Simulation summary

W (Im-3m), randomly placed Pt atoms on W sites, 12.0 per 100 lattice sites, atoms at rest, averaged over directions by PBEsol + Kubo-Greenwood => ρ<sub>res</sub> 66.8 uOhm cm, ratio of residual resistivity ρ<sub>0</sub> to defect content 5.6 μΩ cm per % of sites
bixbyite indium oxide (Ia-3), Al<sub>In</sub> center, In site with S<sub>6</sub> symmetry, charge state +2 by PBEsol (partly with r²SCAN force constants) + T-matrix (remark: not checked against measurements; the defect's scattering is probably a little low; a charged defect's resonance can depend on the cell's size; rough, as an atom is too loosely held to be harmonic) => lowest frequency of resonant phonon scattering, identified from phase shifts, sharp or broad 2.0 THz
Ni in place of one Mo atom in the top plane of the Mo(111) surface by rev-vdW-DF2 => vertical position of Ni above the clean surface's outermost atoms -0.14 Å, off-center displacement of Ni 0.14 Å, Ni–Mo NN distance 2.33 Å, net charge on nickel (Bader partitioning) -0.45 e, greatest distance moved by a host atom 0.05 Å
diamond cubic silicon (Fd-3m), v<sub>Si</sub>–Te<sub>Si</sub> complex, charge-state-specific ground-state geometry by HSE06 (remark: the spin is unsure) => thermodynamic transition level ε(+1/0) relative to the valence band maximum at a hydrostatic volumetric strain of -1.5% 0.532 eV, thermodynamic transition level ε(+1/0) relative to the valence band maximum at a hydrostatic volumetric strain of +1.5% 0.513 eV, charge transition level ε(+1/0) relative to the VBM at -2% biaxial strain in the (001) plane, most favorable defect orientation 0.658 eV, charge transition level ε(+1/0) relative to the VBM at +2% biaxial strain in the (001) plane, most favorable defect orientation 0.429 eV, thermodynamic transition level (+1/0) relative to the valence band maximum, uniaxial stress along [110] giving -1% strain, energetically preferred orientation 0.582 eV, thermodynamic transition level (+1/0) relative to the valence band maximum, uniaxial stress along [110] giving +1% strain, energetically preferred orientation 0.503 eV
NiSi (Pnma), Pt-N pair (Pt on Ni's site and N off-centre on a vacant Ni site), MnP type structure, 96-site supercell, 3.27 Å apart, on lattice sites 2.69 Å apart, sharing 1 host neighbour, N beside 3 Si and 1 Ni by RPBE on rescaled r²SCAN geometries (remark: not checked against measurements; may include binding to the vacancy beside N) => E<sub>b</sub> (positive if bound) -0.071 eV
reaction of Ta(CH<sub>3</sub>)(OH)<sub>2</sub>Cl<sub>2</sub> with H<sub>2</sub>O to form Ta(OH)<sub>3</sub>Cl<sub>2</sub> and CH<sub>4</sub> in the gas phase by ωB97X-D3(BJ) => singlet TS entropy relative to isolated reactants (T = 298 K, p = 1 bar) -155.4 J/(mol K), ΔZPVE from the separated reactants to the singlet TS 0.1 kJ/mol
boron carbide (Cm), Cl<sub>C</sub> center, site 2a, first shell 4 × B at 1.56 Å on average, in the dopant's best-case growth limit, with Cl at -1.49 eV and C at -0.55 eV versus their elemental reference phases by r²SCAN with HSE06 band edges (remark: not converged with the cell's size; an unsure finite-size correction; not checked against measurements) => defect formation energy ΔH<sub>D</sub>,q (q = +3, E<sub>F</sub> = E<sub>V</sub>) 1.52 eV
an extra W atom in hydrogenated amorphous silicon carbide (SiC:H) with 42% H, charge 0, mean over cells by HSE06 on r²SCAN geometries (remark: not checked against measurements; the glass is a bond-switching model; a lower path may be missing; an electronic state is unsure; a saddle is unconfirmed) => migration barrier over 10 Å from the lowest-energy site 7.73 eV
amorphous SiO<sub>2</sub> surface with 4.1 OH groups per nm², band of the antisymmetric deformation of CH3 bonded to N (3 modes per cell) at the reacting site before the step O-H* + (O)2Hf(C5H5)(NMe2)* → (O)3Hf(C5H5)* + HNMe2 (earlier: HfCp(NMe2)3 binds at O-H and loses NMe2 as HNMe2, then the grafted group loses NMe2 as HNMe2 to another O-H), cell covering 1.5 square nanometres by rev-vdW-DF2 (remark: such values missed their lab check in r2SCAN+rVV10; one small patch, and a learned potential made the glass) => intensity-weighted harmonic frequency ΣI_iω_i/ΣI_i 1443 cm^-1
gas-phase protolysis Ni(CH2CHCH2)2 + CH3C(O)OH → Ni(CH2CHCH2)(CH3C(O)O) + CH3CHCH2 by PW6B95-D3(BJ)//ωB97X-D3(BJ) (remark: the same calculation in ωB97M-V missed its lab check on activation energies) => activation enthalpy at 298 K relative to the separated reactants on the singlet surface 43.7 kJ/mol
HfO<sub>2</sub>/SiO<sub>2</sub>/Si<sub>0.75</sub>Ge<sub>0.25</sub>(001) (channel strained to Si), Si atom (bonded to 1 O at 1.67 Å, 1 C at 1.86 Å, 1 Si at 2.32 Å and 1 Ge at 2.33 Å; bonded to the added C; 0.7 Å into the Si0.75Ge0.25 from the Si0.75Ge0.25/SiO2 interface at the channel's upper face) at a Si dangling bond (backed by one Ge, one O and one Si) with added CH3 (charge 0; 0.2 Å into the amorphous SiO2 from the Si0.75Ge0.25/SiO2 interface at the channel's upper face) in a stack by r²SCAN ΔSCF on HSE06 geometries (remark: atoms' shifts narrowly missed their lab check; one small model of the interface; the alloy is an ordered stand-in; the frozen core made Si's shifts 12% too large in test molecules) => E<sub>B</sub>(Si 2p, with defect) − E<sub>B</sub>(Si 2p, same atom without defect) -0.06 eV
rutile germanium dioxide, Mo<sub>Ge</sub> center, net spin moment: 2 μB for charge 0, 3 μB for charge -1 by r²SCAN (remark: one charge would lose its carrier to a band) => mass-weighted displacement ΔQ between charge states 0 and -1 0.82 amu^½ Å, largest shift in atomic position between the relaxed 0 and -1 charge states 0.07 Å
zinc blende ZnS (F-43m), Bi<sub>S</sub> center by G0W0 from r²SCAN + r²SCAN relaxation energies (remark: spin-orbit coupling matters here, and is left out; the host's gap may be too narrow; not converged with the cell's size; not checked against measurements) => (-1/0) level relative to the valence band maximum 2.06 eV
monoclinic HfO2 (P21/c), La on Hf's site next to interstitial Cu, net spin 1 μB at charge +1 and 0 μB at charge 0 by DD-r²SCAN (remark: one vibration describes it poorly; such barriers missed their lab check, and real ones can be far lower) => electron capture barrier E<sub>b</sub> (classical, CCD, initial charge state q = +1) 1.67 eV, Marcus-theory energy barrier to electron capture, initial charge +1 0.41 eV
thermal ALD of Cu on Cu(111) from Cu(acac)2, then chd, doses: 10 Pa for 2 s then 100 Pa for 10 s, with 5 s purges, acac: acetylacetonate, chd: 1,3-cyclohexadiene by a mean-field microkinetic model on optB88-vdW//rev-vdW-DF2 (worse than guessing on published processes) (remark: this model missed its lab check; the precursor already loosens a ligand as it lands; the model has no sink for the precursor's carbon, so any that stays limits growth; self-limited growth, with solid C favoured) => net growth per cycle (GPC) of Cu at 400 °C 4.3 atoms/nm²
clean (111) surface of Cu<sub>2</sub>O, Hf atom (bonded to 3 N and 5 C, and to O of the surface) of intact adsorbed HfCp(NMe2)3, adsorbate coverage of 0.81 per nm² by r²SCAN on r²SCAN+rVV10 geometries (remark: another termination may be more stable; the surface is metastable, as it has a lower form; partly dissociated, with a bond stretched by over 18%) => Hf Bader charge (ground state) 2.34 e
gaseous Ir(PH2)F5 by ωB97X-D3(BJ) (remark: spin-contaminated; a ground state's spin is unsure; a species has a lower, rearranged form) => permanent dipole moment 7.97 D
the reaction 3 MoO2Cl2(g) + (CH3)3CNH2(g) → MoN(s) + 2 MoOCl3(g) + 4 CO(g) + 11/2 H2(g) by r²SCAN+rVV10//rev-vdW-DF2 (remark: this method missed its lab check, putting depositions too far uphill) => ZPE-uncorrected reaction energy (electronic energies only) 9.19 eV, free energy of reaction, ΔG<sub>r</sub>, at 200 °C and a partial pressure of 1 bar for each gas 2.84 eV, free energy of reaction, ΔG<sub>r</sub>, at 300 °C and a partial pressure of 1 bar for each gas 1.79 eV, free energy of reaction, ΔG<sub>r</sub>, at 400 °C and a partial pressure of 1 bar for each gas 0.74 eV
Co solute at the CSL-matched Rh(111)‖Ti(0001) interface, solute coverage 1 atom per 1.00 nm², 16:13 coincidence cell, 13.9° rotation, Ti strained 1.6% and 1.6% by r²SCAN (remark: this method missed its lab check; an idealized interface, with no sites tried inside the Ti; a lower structure may exist; the conductor would break within itself first) => ΔW<sub>sep</sub> per solute atom (Rice-Wang), solute on the Rh fracture surface, negative for embrittlement -0.20 eV, ΔW<sub>sep</sub> (solute on the Rh fracture surface) -0.03 J/m^2
bare InAs(110), band of the antisymmetric deformation of CH3 bonded to N (3 modes per cell) at the reacting site after the step SiMe3(NMe2) → SiMe3* + NMe2*, 1.6 nm² cell by r²SCAN+rVV10 (remark: the product may have lower forms) => intensity-weighted harmonic frequency ΣI_iω_i/ΣI_i 1485 cm^-1, harmonic frequency ω of the deuterated analog (D for H) 1070 cm^-1
monoclinic P21/c Hf<sub>0.5</sub>Zr<sub>0.5</sub>O<sub>2</sub> with 3.12% cation-site Zn doping and 1.56% of O sites vacant for charge compensation, in-plane lattice fixed to the polar phase's (111) plane at +2% biaxial strain, most stable orientation of this phase, one Zr<sub>16</sub>Hf<sub>15</sub>ZnO<sub>63</sub> special quasirandom structure by LDA (remark: not checked against measurements) => shortest lattice parameter of the pseudocubic cell 4.912 Å, intermediate pseudo-cubic cell parameter 5.056 Å, longest pseudocubic lattice parameter 5.277 Å
SiGe (F-43m) with Mg on 6.25% of the Si sites (1.5×10²¹ cm⁻³), ordered alloy, periodic array of neutral dopants, at the undoped r2SCAN lattice, no spin-orbit coupling by r²SCAN (remark: the same calculation in HSE06 missed its lab check) => optical hole mass with E<sub>F</sub> shifted rigidly in the undoped host bands to give the same hole count 0.390 m_e, ħω_p (unscreened, undoped host in the RBA, equal hole density) 3.22 eV
the gas-phase ligand exchange RhCl(CO)2 + GeH4 → RhH(CO)2 + GeH3Cl by CCSD(T)//ωB97X-D3(BJ) (remark: not checked against measurements; its basis overbinds saddles with such heavy atoms, so the barrier is probably too low) => enthalpy of the singlet transition state for step 2 of 2 relative to the separated reactants at 298 K -31.1 kJ/mol
scandium trialuminide (Pm-3m), L1_2 ordered cubic structure, compression along [111] under uniaxial stress (other components relaxed) by r²SCAN (remark: past the first instability in r2SCAN) => energy increase ΔE over the unstrained state at 14% compressive strain 265.0 meV/atom, energy increase ΔE over the unstrained state at 16% compressive strain 354.0 meV/atom, energy increase ΔE over the unstrained state at 18% compressive strain 454.7 meV/atom, energy increase ΔE over the unstrained state at 19% compressive strain 509.1 meV/atom, energy increase ΔE over the unstrained state at 20% compressive strain 565.0 meV/atom, energy increase ΔE over the unstrained state at 22% compressive strain 671.3 meV/atom
amorphous Cu<sub>50</sub>Ta<sub>50</sub> with one Ta atom replaced by V, sample mean, one value per site by r²SCAN (remark: not checked against measurements; a learned potential made the glass; only 2 sites gave a value) => substitutional energy with respect to bulk vanadium and bulk tantalum 0.08 eV
interstitial H in amorphous In-Sc oxide (In:Sc = 5:1), charge -1, as a hydroxyl whose O is bonded to In at 2.17 Å, Sc at 2.18 Å, In at 2.57 Å, with the next O 1.79 Å from H by r²SCAN (remark: a learned potential made the glass; this method's wavenumbers just missed their lab check) => harmonic O–H bond-stretching wavenumber 3432 cm^-1, O–H distance 0.978 Å, Bader net charge on hydrogen 0.58 e
antipolar Pbca-HfO<sub>2</sub> with 6.25% of the host cations replaced by indium and 1.56% of the oxygen sites left vacant to compensate, in-plane lattice fixed to the polar phase's (001) plane at +2% biaxial strain, most stable orientation of this phase, one Hf<sub>30</sub>In<sub>2</sub>O<sub>63</sub> special quasirandom structure by LDA (remark: not checked against measurements) => shortest lattice parameter of the pseudocubic cell 4.885 Å, intermediate pseudo-cubic cell parameter 5.087 Å, longest pseudocubic lattice parameter 5.287 Å
amorphous In-Ga-Zn oxide (In:Ga:Zn = 1:1:2), Zn atom (bonded to 3 O; to 4 O without the defect; 2.27 Å from the defect) at an O vacancy (charge 0; the missing O was bonded to 2 In, 1 Ga and 1 Zn; nearest metals Ga at 1.6 Å, In at 1.9 Å, Zn at 2.3 Å, In at 2.7 Å and Ga at 3.0 Å) by LAK on r²SCAN geometries (remark: such values missed their lab check; a learned potential made the glass; includes a lasting rearrangement of the glass) => ⁶⁷Zn quadrupole coupling constant (C_Q) 39.5 MHz
clean hexagonal La<sub>2</sub>O<sub>3</sub>(0001), band of the C-H stretch of CH3 bonded to N (the 2nd highest in wavenumber of 3 such; one mode per cell) at the reacting site after the step SiMe3(NMe2) → SiMe3* + NMe2*, cell covering 1.2 square nanometres by rev-vdW-DF2 (remark: the product may have lower forms) => d<sub>avg</sub> of the bonds involved in the stretching mode 1.118 Å
ligand-exchange equilibrium [Ge(OH)<sub>5</sub>]⁻ + C<sub>6</sub>H<sub>5</sub>NO<sub>2</sub> ⇌ [Ge(C<sub>6</sub>H<sub>4</sub>NO<sub>2</sub>)(OH)<sub>4</sub>]⁻ + H<sub>2</sub>O in water, ligand, in any protonation state: picolinate by ωB97M-V/SMD//B3LYP-D4 with 12 explicit outer waters plus a DLPNO-CCSD(T) correction found without them (remark: not checked against measurements, and ωB97M-V/SMD's mean absolute error on binding constants is 2.5 log units) => base-10 logarithm of the equilibrium constant at 25 °C 5.8
Ta-site Ir in amorphous Ta<sub>4</sub>N<sub>5</sub>, sample mean, one value per site by r²SCAN (remark: not checked against measurements; a learned potential made the glass; some hops differ from the host atom's; only 2 sites gave a value; sites were chosen for an easy hop of the host's atom) => binding energy of the solute–V_Ta pair at neighbouring sites (positive = bound) -0.69 eV, vacancy-hop activation energy relative to Ta self-diffusion (migration barrier difference minus binding energy) 0.91 eV
molybdenum disilicide (I4/mmm), brittle cleavage along a (001) sheet of Cu solutes occupying Mo lattice sites, C11b structure, 2.44 Cu per nm² or 1 per 4 primitive cells of the plane, neutral cell, cut between atomic planes 1.33 Å apart, with Si outermost on both sides, with Cu in the crystal before cleaving by r²SCAN => partial charge on copper from Bader analysis 0.00 e, closest Cu-Si contact 2.608 Å, sheet-normal dilatation 0.00 Å